{"compound": "Zr3NbMn8", "space_group": "Cm", "method": "r²SCAN", "Vzz(Nb) [×10²¹ V/m²]": -3.58, "EFG asymmetry parameter η at the Nb site": 0.62, "magnitude of the Nb quadrupole coupling constant [MHz]": 27.7, "highest Nb NQR frequency [MHz]": 4.46}
{"compound": "Al2Mg8Zn", "space_group": "No. 71", "method": "r²SCAN", "Vzz(Zn) [×10²¹ V/m²]": -1.93, "EFG asymmetry parameter η at the Zn site": 0.25, "magnitude of the Zn quadrupole coupling constant [MHz]": 5.70, "highest Zn NQR frequency [MHz]": 1.69, "Vzz(Al) [×10²¹ V/m²]": -0.47, "EFG asymmetry parameter η at the Al site": 0.78}